First-principles data

Q: What does LDA give for tetragonal CdGeIn₂N₄ [I4̄2m, #121] (remark: doubtful: it includes the strain energy of another functional's geometry)?
A: The formation energy is -0.19 eV/atom.

Q: What does HSE06 give for Sc8Sn3GeN2 [Amm2] (remark: doubtful: it includes the strain energy of another functional's geometry)?
A: The formation energy is -1.14 eV/atom.

Task: estimate the LDA result for monoclinic Ni₂Si₂TiW [P2₁/m, #11] (remark: doubtful: it includes the strain energy of another functional's geometry).
Answer: formation energy -0.68 eV/atom

Q: What does HSE06 give for tetragonal Fe₄Hf₅Pd [P4/mmm, #123] (remark: doubtful: it includes the strain energy of another functional's geometry)?
A: The formation energy is -0.05 eV/atom.

Task: estimate the MACE-MPA-0+D3(BJ) (machine-learned potential) result for monoclinic O₄S₃SeTe₄ [Cm, #8].
Answer: formation energy -0.58 eV/atom

Q: What does r2SCAN give for monoclinic B₄FeMn₃ [Pm, #6]?
A: The formation energy is -0.44 eV/atom.

Q: What does r2SCAN+SOC give for rhombohedral PdSe₂Sn [R3̄m, #166]?
A: The formation energy is -0.31 eV/atom.

Task: estimate the r2SCAN result for V4FeCo3Pt2Ni6 [C2].
Answer: formation energy -0.19 eV/atom